Simulation summary

molybdenum disilicide [I4/mmm, No. 139], decohesion at a (001) layer of phosphorus atoms substituting for silicon, C11b structure, P sheet of 2.44 nm⁻² or 1 per 4 primitive surface cells, uncharged cell, fracture plane between atomic layers spaced 1.33 Å, Si outermost on each face; r2SCAN+rVV10 on r2SCAN geometries (remark: not checked against measurements); W_sep(with P) − W_sep(pure) per P atom for rigid cleavage -1.09 eV; critical stress σc for rigid cleavage, estimated at the r²SCAN peak-stress opening 35.1 GPa; relative change in maximum cleavage stress with respect to the pristine crystal, estimated at the separation where the r²SCAN traction peaks -3.4 %